## Ga2GeTe in I-42d
r²SCAN results
electronic contribution to the dielectric constant from r2SCAN: 13.57

## AuCl in I41/amd
r²SCAN results
electronic contribution to the dielectric constant from r2SCAN: 5.02

## NaOCN in Cm, #8
r²SCAN results
electronic contribution to the dielectric constant from r2SCAN: 2.17

## monoclinic CsSnCl3 in P21/c
r²SCAN results
electronic contribution to the dielectric constant from r2SCAN: 3.34